First-principles data

r²SCAN+rVV10 gives the etch step (*O)3TiF + HCl(g) → (*O)2TiClF···*OH (HCl adding across the Ti-O back bond; Ti in place of the reacting Si atom) on single-silanol-terminated (101) surface of α-cristobalite SiO2 with a hydroxyl density of 4.9 nm⁻² (1.63 nm² slab model) an outward supercell dipole with surface-bound products minus that of the starting surface of -0.26 e Å.